First-principles data

[transition-state theory on HSE06-D3(BJ)//r²SCAN+rVV10] OH/NH-covered β-Si3N4(0001), with 6.0 OH nm⁻² and 6.0 NH nm⁻², reaction O-H* + Ru(cymene)(chd) → O-Ru(chd)(cymene·H)* (Ru(cymene)(chd) = (1,3-cyclohexadiene)(p-cymene)ruthenium), 10 Pa gas pressure, 1.50 nm² cell (remark: r2SCAN+rVV10 missed its lab check on sticking probabilities; a lower path may exist; the saddle may be that of another motion; the slab has a lower form; with estimated vibrations): log10 of the rate constant of the reaction from the adsorbed state in s⁻¹ (250 °C) = -4.2
[transition-state theory on optB88-vdW//r²SCAN+rVV10] bare W(110), reaction Hf(NMe2)4 → Hf(NMe2)3* + NMe2* (Hf(NMe2)4 = tetrakis(dimethylamido)hafnium) at a full inhibitor layer of butylamine (bound by BuNH2 → C4H10N* + ½ H2; 6.1 per nm²), less one molecule per cell,, 1.48 nm² cell, gas at 10 Pa (remark: not checked against measurements; from a constrained structure, not a true saddle; with estimated vibrations): log10 of the rate constant of the reaction from the adsorbed state in s⁻¹ (250 °C) = -56.9
[transition-state theory on rev-vdW-DF2//r²SCAN+rVV10] pristine Ru(0001), reaction MoO2Cl2 → MoO2Cl* + Cl* at a full inhibitor layer of bis(dimethylamino)dimethylsilane (bound by SiMe2(NMe2)2 → SiC6H17N2* + ½ H2; 1.9 per nm²), 10 Pa gas pressure, 1.57 nm² cell (remark: not checked against measurements; from a constrained structure, not a true saddle; the adsorbed precursor is ionized, so this holds only at about one per cell; the inhibitors move aside, over an unknown barrier; the top may be a constrained point on the way into the layer; with estimated vibrations): log10 of the rate constant of the reaction from the adsorbed state in s⁻¹ (400 °C) = 9.2
[transition-state theory on rev-vdW-DF2//r²SCAN+rVV10] a-SiO2 (4.1 OH/nm²), reaction [C4H7O2]* + HfCp(NMe2)3 → NMe2* + [C4H7O2]Hf(C5H5)(NMe2)2 (HfCp(NMe2)3 = (cyclopentadienyl)tris(dimethylamido)hafnium) at a full inhibitor layer of butanoic acid (bound by nPrCOOH + OH* → C4H7O2* + H2O; 3.4 per nm²), less one molecule per cell,, 10 Pa gas pressure, 1.45 nm² cell (remark: not checked against measurements; a higher saddle may lie on the way; an unconfirmed saddle; one patch of a glass that a learned potential made; the slab has a lower form; with estimated vibrations): log10 of the rate constant of the reaction from the adsorbed state in s⁻¹ (250 °C) = -8.2